{"formula": "CdB₂ZrS₃O₃", "sg": "P1, no. 1", "xc": "AM05", "remark": "doubtful", "harmonic mean of the directional hole effective masses [m_e]": 2.179}
{"formula": "Li₅Br₄F", "sg": "R3̄m, no. 166", "xc": "PBEsol", "remark": "without LO-TO splitting", "ω_max(Γ) [cm^-1]": 404}
{"formula": "NaLi₂BrI₂", "sg": "I4/mmm, no. 139", "case": "P = 3 GPa", "xc": "MS1", "calculated direct band gap [eV]": 5.441}
{"formula": "Cu₄SSeTe₂", "sg": "P3m1, no. 156", "xc": "r2SCAN", "volume [Å^3/atom]": 21.5}
{"formula": "BiAlS₃", "sg": "P2₁/m, no. 11", "xc": "PBEsol", "min. optical phonon freq. at Γ (imag. as negative) [cm^-1]": 42.61, "mean high-frequency relative permittivity": 9.090, "lattice thermal conductivity at room temperature, averaged over x, y and z [W/(m·K)]": 3.356, "Tr(κ_L)/3 at room temperature with zero isotopic mass variance [W/(m·K)]": 3.363, "n_∞ (orientational average)": 3.015}
{"formula": "Mg₄GeS₅", "sg": "I4, no. 79", "xc": "PET-OMAD-S (machine-learned potential)", "volume [Å^3/atom]": 17.8}
{"formula": "Co₄Cu₅", "sg": "I4/mmm, no. 139", "xc": "r2SCAN", "remark": "doubtful: the cell isn't fully relaxed", "net spin moment [μ_B/atom]": 0.84}
{"formula": "CaAuAlSi₂", "sg": "I4̄m2, no. 119", "xc": "mBEEF", "density of electronic states g(E) within roughly 0.2 eV on either side of the Fermi level [states/eV per atom]": 0.184}
{"formula": "Ti₈PbGe₃", "sg": "Imm2, no. 44", "case": "P = 7.5 GPa", "xc": "PET-MAD-S 1.6 (machine-learned potential)", "min. optical phonon freq. at Γ (imag. as negative) [cm^-1]": 87.77}
{"formula": "Cs₂SnHgCl₆", "sg": "R3̄, no. 148", "xc": "HSEsol", "volume [Å^3/atom]": 31.0}
{"formula": "RuAsSe", "sg": "P21/c", "xc": "HSE06", "volume [Å^3/atom]": 17.3}
{"formula": "LaZnAl", "sg": "P4/nmm, no. 129", "xc": "HISS", "calculated bandgap [eV]": 0.00}
{"formula": "Sn₃Ge₂Si", "sg": "P3m1, no. 156", "xc": "OFR2", "remark": "doubtful: it includes the strain energy of another functional's geometry", "E_f [eV/atom]": 0.07}
{"formula": "CaLiAl", "sg": "P6̄2m, no. 189", "xc": "PBEsol", "volume [Å^3/atom]": 24.6}
{"formula": "zinc-blende mercury telluride", "case": "under uniaxial strain of +1% in the [111] direction", "xc": "HSEsol", "calculated bandgap [eV]": 0.00, "experiment": "unstrained HgTe (zincblende, F-43m): band gap 0.0 eV (298 K, zero-gap, direct)"}
{"formula": "SrMg₂SbBi", "sg": "P3m1, no. 156", "xc": "r2SCAN", "bulk modulus B [GPa]": 39}